First-principles data

With r2SCAN, we obtain for CoScP (#62) a formation enthalpy of -1.15 eV per atom. With r2SCAN, we obtain for Bi5Y3Se12 (#6) a formation enthalpy of -1.07 eV per atom. With r2SCAN, we obtain for Fe2YB2 (#139) (non-spin-polarized) a formation enthalpy of -0.27 eV per atom. Calculations on Sn6Zr10Sb (#162) (non-spin-polarized) with r2SCAN yield a formation enthalpy of -0.70 eV per atom. With r2SCAN, we obtain for GaMnLa (#189) a formation enthalpy of -0.41 eV per atom. Calculations on HfLiRbF6 (#216) with r2SCAN yield a formation enthalpy of -3.66 eV per atom. With r2SCAN, we obtain for Zr2NiS4 (#6) a formation enthalpy of -1.57 eV per atom. With PBE, we obtain for Mn2NiO6 (#162) a formation enthalpy of -1.32 eV per atom. With r2SCAN, we obtain for CoCu2Sr2O2S2 (#139) a formation enthalpy of -1.56 eV per atom. Calculations on magnesium germanium phosphide (#33) with r2SCAN yield a formation enthalpy of -0.40 eV per atom. With rev-vdW-DF2, we obtain for GeNCl (#29) a formation enthalpy of -0.51 eV per atom. With r2SCAN, we obtain for InAu3Ca2 (#166) a formation enthalpy of -0.65 eV per atom. With PBE, we obtain for Cr2MnC (Pnma) a formation enthalpy of -0.08 eV per atom. Calculations on Al3Ni5Si2 (#123) with PBE yield a formation enthalpy of -0.55 eV per atom. Calculations on Pt3TbGe4 (#12) with r2SCAN yield a formation enthalpy of -0.65 eV per atom. With r2SCAN, we obtain for CoFeLaB2 (#119) a formation enthalpy of -0.33 eV per atom. With r2SCAN, we obtain for RbPt4Tl (Cmmm) a formation enthalpy of -0.17 eV per atom. With PBEsol, we obtain for Mo6Li3N8 (#166) a formation enthalpy of -0.71 eV per atom. Calculations on Ti2MgI6 (#166) with r2SCAN+rVV10 yield a formation enthalpy of -1.02 eV per atom. Calculations on cubic potassium copper trifluoride with r2SCAN yield a formation enthalpy of -2.37 eV per atom. In the lab, MoCl4 (phase not stated) shows a formation enthalpy of -479 kJ/mol, or -0.9929 eV/atom (298 K). Calculations on MoCl4 (Immm) with r2SCAN+rVV10 yield a formation enthalpy of -1.16 eV per atom. With r2SCAN, we obtain for NbSn13 (P2/m) a formation enthalpy of 0.11 eV per atom. Calculations on Fe23Zr4Hf9 (#157) with r2SCAN yield a formation enthalpy of -0.19 eV per atom. Calculations on Ni4Ba3Sb6 (#12) with r2SCAN+rVV10 yield a formation enthalpy of -0.66 eV per atom.